{"compound": "La4Y2O9", "space_group": "P3m1", "system": "Ba substituting for La (site 3 of 4), 1 in 12", "method": "DFT-PBE", "remark": "doubtful: the moment doesn't fit the electron count, so bands are partly filled on this k-mesh", "net spin moment of the cell [μB]": 0.770, "largest spin moment on one atom [μB]": 0.062}
{"compound": "In3GaTe2Se2", "space_group": "P3m1", "system": "chlorine at the selenium position (next to 3 Ga), 1/8 substitution", "method": "r²SCAN+D3(BJ)", "remark": "doubtful", "net spin moment of the cell [μB]": 0.148, "largest spin moment on one atom [μB]": 0.012}
{"compound": "NiTiTa2O8", "space_group": "Imm2", "system": "hafnium at the tantalum position (site 2 of 2), 1/6 substitution", "method": "DFT-PBE", "net spin moment of the cell [μB]": 5.059, "largest spin moment on one atom [μB]": 1.545}
{"compound": "ordered MoS0.25Se1.75", "space_group": "Pm", "system": "neutral selenium antisite on the molybdenum site (site 1 of 4), supercell of 24 atoms", "method": "PBE+D3(BJ)", "net spin moment of the cell [μB]": 0.025, "largest spin moment on one atom [μB]": 0.004}
{"compound": "YGa2N3", "space_group": "P3m1", "system": "neutral Ga vacancy (site 1 of 2), 24-atom cell", "method": "DFT-PBEsol", "net spin moment of the cell [μB]": 3, "largest spin moment on one atom [μB]": 0.800}
{"compound": "Mg2GeSiN4", "space_group": "Pc", "system": "gallium at the silicon position, 1/4 substitution", "method": "PBEsol+D3(BJ)", "net spin moment of the cell [μB]": 0.990, "largest spin moment on one atom [μB]": 0.181}
{"compound": "Mg4SnSi3N8", "space_group": "C2", "system": "neutral Mg-on-Si antisite (site 2 of 2), 32-atom cell", "method": "SCAN", "net spin moment of the cell [μB]": 2, "largest spin moment on one atom [μB]": 0.323}
{"compound": "lucabindiite (KAs4O6Cl)", "system": "germanium at the arsenic position, 1/12 substitution", "method": "DFT-PBE", "net spin moment of the cell [μB]": 1, "largest spin moment on one atom [μB]": 0.200}